With BEEF-vdW on rescaled rev-vdW-DF2 geometries, we obtain for substitutional O on the Rh site 0.5 Å below the Si-terminated (011) surface of MnP-type RhSi (cell edges b₀ < a₀ < c₀, O sits off the site in the optimized structure) (remark: the same calculation in rev-vdW-DF2 missed its lab check on pure metals) an E_sub (O from H₂O(g) − H₂(g), Rh to Rh(s)) of 1.46 eV and an E_seg (vs. equivalent site 3.3 Å deep, negative when this site is preferred) of -1.19 eV.
With RPBE on rescaled rev-vdW-DF2 geometries, we obtain for N in place of one Si atom in the top plane of the Si-terminated C49-TiSi2(021) surface (axes a < c < b, N relaxes off the site) (remark: the same calculation in rev-vdW-DF2 missed its lab check on pure metals; the real surface would probably be partly covered by its own adatoms) a ΔE_sub (N from NH₃(g) − 3/2 H₂(g), Si to Si(s)) of 0.44 eV and an E_seg (vs. equivalent site 5.4 Å deep, negative when this site is preferred) of -2.20 eV.
Calculations on the Si-terminated TaSi₂(10-12) slab with Ag substituted at one Si site 0.4 Å below the surface with rev-vdW-DF2 (remark: this method missed its lab check on pure metals) yield a substitution energy E_sub (Ag on the Si site, elemental solid reference states) of 1.11 eV and an E_seg (vs. equivalent site 4.2 Å deep, negative when this site is preferred) of -1.17 eV.
With r2SCAN+rVV10 on rescaled rev-vdW-DF2 geometries, we obtain for a single Pt-for-Ni substitution 1.7 Å under the mixed Ni–Si termination of NiSi(111) (indexed with b < a < c) (remark: the same calculation in rev-vdW-DF2 missed its lab check on pure metals) a Pt-on-Ni substitutional formation energy E_form with chemical potentials from the elemental solids (Ni ferromagnetic) of -0.36 eV and an E_seg (vs. equivalent site 4.0 Å deep, negative when this site is preferred) of -0.10 eV.
Calculations on substitutional Pt at a site 4.4 Å below the Ir(111) surface with BEEF-vdW on rescaled rev-vdW-DF2 geometries (remark: the same calculation in rev-vdW-DF2 missed its lab check on pure metals) yield a substitution energy E_sub (Pt on the Ir site, elemental solid reference states) of 0.25 eV.
Calculations on Mg_Al in Al₃Ta(110) (Al-terminated, top-plane site) with RPBE on rescaled rev-vdW-DF2 geometries (remark: the same calculation in rev-vdW-DF2 missed its lab check on pure metals) yield a substitution energy E_sub (Mg on the Al site, elemental solid reference states) of 0.31 eV and an E_seg (vs. equivalent site 5.3 Å deep, negative when this site is preferred) of -0.66 eV.
Calculations on Pt in place of one Ni atom 0.2 Å below the Al/Ni-terminated NiAl(110) surface with BEEF-vdW on rescaled rev-vdW-DF2 geometries (remark: the same calculation in rev-vdW-DF2 missed its lab check on pure metals) yield a Pt-on-Ni substitutional formation energy E_form with chemical potentials from the elemental solids (Ni ferromagnetic) of -1.06 eV and an E_seg (vs. equivalent site 4.2 Å deep, negative when this site is preferred) of -0.65 eV.
With r2SCAN+rVV10 on rescaled rev-vdW-DF2 geometries, we obtain for Si-terminated Mo₃Si(110) with one Mo atom 1.5 Å below the surface replaced by Zn (optimized geometry has Zn off its nominal site) (remark: the same calculation in rev-vdW-DF2 missed its lab check on pure metals) a substitution energy E_sub (Zn on the Mo site, elemental solid reference states) of 1.09 eV and an E_seg (vs. equivalent site 4.1 Å deep, negative when this site is preferred) of -0.63 eV.
With rev-vdW-DF2, we obtain for Ge in place of one Co atom 4.1 Å below the Al/Co-terminated CoAl(110) surface (remark: this method missed its lab check on pure metals) a Ge-on-Co substitutional formation energy E_form with chemical potentials from the elemental solids (Co ferromagnetic) of 2.71 eV.
With r2SCAN+rVV10 on rescaled rev-vdW-DF2 geometries, we obtain for substitutional Ta at a site 2.2 Å below the Rh(111) surface (remark: the same calculation in rev-vdW-DF2 missed its lab check on pure metals; the slab may have a lower magnetic state) a substitution energy E_sub (Ta on the Rh site, elemental solid reference states) of -2.80 eV and an E_seg (vs. equivalent site 4.3 Å deep, negative when this site is preferred) of -0.62 eV.
Calculations on substitutional Ta at a site 1.8 Å below the Cu(100) surface with BEEF-vdW on rescaled rev-vdW-DF2 geometries (remark: the same calculation in rev-vdW-DF2 missed its lab check on pure metals) yield a substitution energy E_sub (Ta on the Cu site, elemental solid reference states) of 1.12 eV and an E_seg (vs. equivalent site 5.4 Å deep, negative when this site is preferred) of -0.05 eV.
Calculations on Hf in place of one Sc atom 4.9 Å below the Al/Sc-terminated Al3Sc(111) surface with r2SCAN+rVV10 on rescaled rev-vdW-DF2 geometries (remark: the same calculation in rev-vdW-DF2 missed its lab check on pure metals) yield a substitution energy E_sub (Hf on the Sc site, elemental solid reference states) of 0.10 eV.
Calculations on substitutional Si at a site 4.6 Å below the Ru(10-10) surface with r2SCAN+rVV10 on rescaled rev-vdW-DF2 geometries (remark: the same calculation in rev-vdW-DF2 missed its lab check on pure metals) yield a substitution energy E_sub (Si on the Ru site, elemental solid reference states) of -0.36 eV.
With r²SCAN, we obtain for amorphous Ru₅₀Zr₅₀ with one Zr atom replaced by Rh (site-averaged) (remark: not checked against measurements; a learned potential made the glass; only 1 site gave a value) a substitutional energy with respect to bulk rhodium and bulk zirconium of 1.18 eV.
Calculations on I_Rh in RhAl(110) (Al/Rh-terminated, site depth 4.3 Å) with BEEF-vdW on rescaled rev-vdW-DF2 geometries (remark: the same calculation in rev-vdW-DF2 missed its lab check on pure metals) yield a reaction energy for substituting I for Rh, consuming HI(g) and yielding ½ H₂(g) and Rh(s) of 7.05 eV.
Calculations on Sb in place of one Pd atom 4.5 Å below the Pd(111) surface with RPBE on rescaled rev-vdW-DF2 geometries (remark: the same calculation in rev-vdW-DF2 missed its lab check on pure metals) yield a ΔE_sub (Sb from SbH₃(g) − 3/2 H₂(g), Pd to Pd(s)) of -2.93 eV.